Simulation summary

monoclinic Ca$_{6}$Se$_{3}$S$_{2}$ (C2/m); HSE06; computed energy gap: 0.84 eV
monoclinic K$_{2}$GaScO$_{4}$ (P2/m); HSE06; computed energy gap: 4.94 eV
monoclinic RbSiH$_{2}$ (C2); r2SCAN+D3(BJ)-ATM; computed energy gap: 2.51 eV
hexagonal V$_{4}$InC$_{2}$Sb (P$\bar{6}$m2); LDA; computed energy gap: 0.00 eV